We ran rev-vdW-DF2//r2SCAN+rVV10 on the etch step (*O)3SiF + HF(g) + NH3(g) → (*O)2SiF2 + *OH + NH3(g) (HF breaking the Si-O back bond, with NH3 as the proton's relay) on a-SiO2 with F at an areal density of 4.1 × 10¹⁴ cm⁻² (central Si with r(Si–F) = 1.56 Å and r(Si–O) = 1.61, 1.62, 1.64 Å before reaction, scissile bond 1.64 Å, A_cell = 1.45 nm²) (remark: not checked against measurements; one patch of a glass that a learned potential made; one site of one small amorphous model; the surface is metastable, as it has a lower form) and found that its energy change on co-adsorbing the two unreacted molecules (negative means bound) is -1.27 eV, its relative energy of the separated products (separated reactants = 0) is -1.18 eV, its reaction energy E_rxn (separated reactants to separated products, best of the sites sampled) is -1.28 eV, its reaction energy ΔE_r (free reactants to adsorbed products, desorption excluded) is -2.01 eV and its desorption energy E_des of the volatile product is 0.83 eV.